formula  space group  system  method  remark  result
MoSe$_{4}$W  C2/m  sheet, 2 layers  optB88-vdW  -  CBM depth below vacuum 4.12 eV
C40 TaSi2  P6222  (0001) surface, 11.0 Å film  DFT-PBE  -  density of electronic states g(E) within roughly 0.2 eV on either side of the Fermi level 0.739 states/eV per atom
SnGeSi4  Imm2  (010) surface, 4.0 Å film, hydrogen-capped  PW91  -  ionization potential (IP) 4.84 eV
Ta  Im$\bar{3}$m  -  DFT (LDA)  -  density of electronic states g(E) within roughly 0.4 eV on either side of the Fermi level 1.250 states/eV per atom
Bi$_{2}$MnSe$_{2}$Te$_{2}$  R$\bar{3}$m  sheet, 1 layer  PBE+D3(BJ)  -  ionization potential (IP) 4.67 eV
Ag$_{3}$Cl$_{5}$Na$_{2}$  C2/m  -  PBE+D3  doubtful  reciprocal of the direction-averaged inverse hole effective mass 1.171 m₀
InN$_{4}$ScY$_{2}$ (11$\bar{2}$0) surface  R$\bar{3}$m  8.3 Å film  DFT (LDA)  -  CBM depth below vacuum 3.04 eV
MgPbO2  P4mm  sheet, 4 layers  rev-vdW-DF2  doubtful  CBM depth below vacuum 2.54 eV